## amorphous SiO2 film surface with an areal OH density of 4.1/nm², MoO2Cl2 adsorbed on a full inhibitor layer of pyridine (bound by pyridine → pyridine*; 2.1 per nm²), less one molecule per cell,, supercell area of 1.45 nm²
transition-state theory on optB88-vdW//r²SCAN+rVV10 results
remark: not checked against measurements; one patch of a glass that a learned potential made; the slab has a lower form; with estimated vibrations
Arrhenius activation energy of molecular desorption at 400 °C: 1.06 eV
250 °C rate constant for desorption as the intact molecule, as log10(k/s⁻¹): 7.0
400 °C rate constant for desorption as the intact molecule, as log10(k/s⁻¹): 9.4
550 °C rate constant for desorption as the intact molecule, as log10(k/s⁻¹): 10.8

## amorphous Al2O3 with 7.2 OH per nm², isopropoxodimethylaluminium adsorbed on a full inhibitor layer of acetic acid (bound by AcOH + OH* → C2H3O2* + H2O; 5.4 per nm²), less one molecule per cell,, 1.11 nm² cell
transition-state theory on rev-vdW-DF2//r²SCAN+rVV10 results
remark: not checked against measurements; one patch of a glass that a learned potential made; the reference layer relaxed to a lower form; the slab has a lower form; with estimated vibrations
Arrhenius activation energy of molecular desorption at 250 °C: 1.35 eV
150 °C rate constant for desorption as the intact molecule, as log10(k/s⁻¹): 5.3
250 °C rate constant for desorption as the intact molecule, as log10(k/s⁻¹): 8.4
350 °C rate constant for desorption as the intact molecule, as log10(k/s⁻¹): 10.5

## NH2/NH-terminated amorphous Si3N4 (4.3 NH2/nm², 4.3 NH/nm²), dicarbonyl(methylcyclopentadienyl)(nitrosyl)molybdenum adsorbed on a full inhibitor layer of acetylacetone (enol) (bound by Hacac + NH2* → C5H7O2* + NH3; 3.4 per nm²), less one molecule per cell,, supercell area of 1.16 nm²
transition-state theory on optB88-vdW//r²SCAN+rVV10 results
remark: not checked against measurements; one patch of a glass that a learned potential made; the slab has a lower form; with estimated vibrations
Arrhenius activation energy of molecular desorption at 250 °C: 0.92 eV
150 °C rate constant for desorption as the intact molecule, as log10(k/s⁻¹): 6.9
250 °C rate constant for desorption as the intact molecule, as log10(k/s⁻¹): 9.1
350 °C rate constant for desorption as the intact molecule, as log10(k/s⁻¹): 10.5

## clean copper (111) surface, MoCl5 adsorbed on a full inhibitor layer of 3-hexyne (bound by hexyne → C6H9* + ½ H2; 2.7 per nm²), supercell area of 1.48 nm²
transition-state theory on r²SCAN+rVV10 results
remark: not checked against measurements; with estimated vibrations
Arrhenius activation energy of molecular desorption at 400 °C: 1.98 eV
log10 of the prefactor of molecular desorption in s⁻¹ at 400 °C: 17.7
250 °C rate constant for desorption as the intact molecule, as log10(k/s⁻¹): -1.4
400 °C rate constant for desorption as the intact molecule, as log10(k/s⁻¹): 2.9
550 °C rate constant for desorption as the intact molecule, as log10(k/s⁻¹): 5.6

## amorphous HfO2 with 6.7 OH per nm², HfCl4 adsorbed on a full inhibitor layer of ethanol (bound by EtOH + OH* → C2H5O* + H2O; 5.9 per nm²), less one molecule per cell,, 1.19 nm² cell
transition-state theory on optB88-vdW//r²SCAN+rVV10 results
remark: not checked against measurements; it binds more strongly between the inhibitors; one patch of a glass that a learned potential made; rates may be too high at low temperature; with estimated vibrations
Arrhenius activation energy of molecular desorption at 250 °C: 0.66 eV
150 °C rate constant for desorption as the intact molecule, as log10(k/s⁻¹): 8.6
250 °C rate constant for desorption as the intact molecule, as log10(k/s⁻¹): 10.1
350 °C rate constant for desorption as the intact molecule, as log10(k/s⁻¹): 11.1

## clean molybdenum (110) surface, MoCl5 adsorbed on a full inhibitor layer of diethyl sulfide (bound by Et2S → C2H5S* + C2H5*; 2.6 per nm²), supercell area of 1.54 nm²
transition-state theory on r²SCAN+rVV10 results
remark: not checked against measurements; the inhibitors move aside, over an unknown barrier; with estimated vibrations
Arrhenius activation energy of molecular desorption at 400 °C: 4.74 eV
log10 of the prefactor of molecular desorption in s⁻¹ at 400 °C: 18.1
250 °C rate constant for desorption as the intact molecule, as log10(k/s⁻¹): -27.7
400 °C rate constant for desorption as the intact molecule, as log10(k/s⁻¹): -17.4
550 °C rate constant for desorption as the intact molecule, as log10(k/s⁻¹): -11.0

## bare Ru(0001), H2O adsorbed on a full inhibitor layer of hexamethyldisilazane (bound by SiMe3(NHSiMe3) → Si2C6H18N* + ½ H2; 1.9 per nm²), 1.57 nm² cell
transition-state theory on r²SCAN+rVV10 results
remark: this method missed its lab check on layers' densities and losses
Arrhenius activation energy of molecular desorption at 250 °C: 0.47 eV
log10 of the prefactor of molecular desorption in s⁻¹ at 250 °C: 16.8
150 °C rate constant for desorption as the intact molecule, as log10(k/s⁻¹): 11.3
250 °C rate constant for desorption as the intact molecule, as log10(k/s⁻¹): 12.3
350 °C rate constant for desorption as the intact molecule, as log10(k/s⁻¹): 13.0

## clean tungsten (110) surface, (diisopropylamino)silane adsorbed on a full inhibitor layer of aniline (bound by aniline → C6H6N* + ½ H2; 2.0 per nm²), less one molecule per cell,, supercell area of 1.48 nm²
transition-state theory on rev-vdW-DF2//r²SCAN+rVV10 results
remark: not checked against measurements; with estimated vibrations
Arrhenius activation energy of molecular desorption at 250 °C: 3.24 eV
150 °C rate constant for desorption as the intact molecule, as log10(k/s⁻¹): -19.8
250 °C rate constant for desorption as the intact molecule, as log10(k/s⁻¹): -12.4
350 °C rate constant for desorption as the intact molecule, as log10(k/s⁻¹): -7.4

## hydroxylated m-ZrO2(-111), bridging OH coverage 4.5 nm⁻², MoCl5 adsorbed on a full inhibitor layer of acetic acid (bound by AcOH + OH* → C2H3O2* + H2O; 4.5 per nm²), supercell area of 1.33 nm²
transition-state theory on optB88-vdW//r²SCAN+rVV10 results
remark: not checked against measurements; with estimated vibrations
Arrhenius activation energy of molecular desorption at 400 °C: 0.72 eV
250 °C rate constant for desorption as the intact molecule, as log10(k/s⁻¹): 9.6
400 °C rate constant for desorption as the intact molecule, as log10(k/s⁻¹): 11.2
550 °C rate constant for desorption as the intact molecule, as log10(k/s⁻¹): 12.1

## amorphous Si2N2O with 1.7 NH2, 3.4 OH and 3.4 NH per nm², SnCl4 adsorbed, 1.18 nm² cell
transition-state theory on optB88-vdW//r²SCAN+rVV10 results
remark: not checked against measurements; one patch of a glass that a learned potential made; the slab has a lower form
Arrhenius activation energy of molecular desorption at 250 °C: 1.16 eV
150 °C rate constant for desorption as the intact molecule, as log10(k/s⁻¹): 4.6
250 °C rate constant for desorption as the intact molecule, as log10(k/s⁻¹): 7.2
350 °C rate constant for desorption as the intact molecule, as log10(k/s⁻¹): 9.0
450 °C rate constant for desorption as the intact molecule, as log10(k/s⁻¹): 10.3

## amorphous TiO2 with 4.1 OH per nm², MoCl5 adsorbed on a full inhibitor layer of aniline (bound by aniline + OH* → C6H6N* + H2O; 2.7 per nm²), less one molecule per cell,, 1.46 nm² cell
transition-state theory on HSE06-D3(BJ)//r²SCAN+rVV10 results
remark: not checked against measurements; one patch of a glass that a learned potential made; with estimated vibrations
Arrhenius activation energy of molecular desorption at 400 °C: 1.93 eV
250 °C rate constant for desorption as the intact molecule, as log10(k/s⁻¹): -0.1
400 °C rate constant for desorption as the intact molecule, as log10(k/s⁻¹): 4.1
550 °C rate constant for desorption as the intact molecule, as log10(k/s⁻¹): 6.7

## hydroxylated h-La2O3(0001) with 10.0 OH nm⁻², aniline adsorbed, supercell area of 1.20 nm²
transition-state theory on rev-vdW-DF2//r²SCAN+rVV10 results
remark: not checked against measurements; includes a rearrangement of the surface; the slab has a lower form; the surface has many forms, and lower ones may exist
Arrhenius activation energy of molecular desorption at 250 °C: 0.81 eV
150 °C rate constant for desorption as the intact molecule, as log10(k/s⁻¹): 8.1
250 °C rate constant for desorption as the intact molecule, as log10(k/s⁻¹): 10.0
350 °C rate constant for desorption as the intact molecule, as log10(k/s⁻¹): 11.2
450 °C rate constant for desorption as the intact molecule, as log10(k/s⁻¹): 12.1

## TiN(111) surface with a full O monolayer at bulk-continuation N sites, one in three O present as O-H, trimethylaluminium adsorbed, supercell area of 0.93 nm²
transition-state theory on optB88-vdW//r²SCAN+rVV10 results
remark: not checked against measurements
Arrhenius activation energy of molecular desorption at 250 °C: 1.51 eV
150 °C rate constant for desorption as the intact molecule, as log10(k/s⁻¹): 1.3
250 °C rate constant for desorption as the intact molecule, as log10(k/s⁻¹): 4.7
350 °C rate constant for desorption as the intact molecule, as log10(k/s⁻¹): 7.1
450 °C rate constant for desorption as the intact molecule, as log10(k/s⁻¹): 8.7

## Cu2O(100) with 5.6 bridging OH per nm² (a model of copper's native oxide), MoCl5 adsorbed on a full inhibitor layer of butanethiol (bound by BuSH + OH* → C4H9S* + H2O; 5.6 per nm²), 1.43 nm² cell
transition-state theory on optB88-vdW//r²SCAN+rVV10 results
remark: not checked against measurements; the adsorbed precursor is ionized, so this holds only at about one per cell; with estimated vibrations
Arrhenius activation energy of molecular desorption at 400 °C: 0.84 eV
250 °C rate constant for desorption as the intact molecule, as log10(k/s⁻¹): 8.4
400 °C rate constant for desorption as the intact molecule, as log10(k/s⁻¹): 10.2
550 °C rate constant for desorption as the intact molecule, as log10(k/s⁻¹): 11.4

## amorphous WO3 with 4.1 OH/nm² (model of the native oxide on W), tetrakis(ethylmethylamido)hafnium adsorbed, supercell area of 1.46 nm²
transition-state theory on rev-vdW-DF2//r²SCAN+rVV10 results
remark: not checked against measurements; one patch of a glass that a learned potential made
Arrhenius activation energy of molecular desorption at 250 °C: 1.41 eV
150 °C rate constant for desorption as the intact molecule, as log10(k/s⁻¹): 5.2
250 °C rate constant for desorption as the intact molecule, as log10(k/s⁻¹): 8.4
350 °C rate constant for desorption as the intact molecule, as log10(k/s⁻¹): 10.6
450 °C rate constant for desorption as the intact molecule, as log10(k/s⁻¹): 12.1

## amorphous Ta2O5 film surface with an areal OH density of 4.7/nm², MoCl5 adsorbed on a full inhibitor layer of acetic acid (bound by AcOH + OH* → C2H3O2* + H2O; 3.9 per nm²), less one molecule per cell,, supercell area of 1.27 nm²
transition-state theory on HSE06-D3(BJ)//r²SCAN+rVV10 results
remark: not checked against measurements; one patch of a glass that a learned potential made; the slab has a lower form; with estimated vibrations
Arrhenius activation energy of molecular desorption at 400 °C: 1.82 eV
250 °C rate constant for desorption as the intact molecule, as log10(k/s⁻¹): -0.3
400 °C rate constant for desorption as the intact molecule, as log10(k/s⁻¹): 3.7
550 °C rate constant for desorption as the intact molecule, as log10(k/s⁻¹): 6.1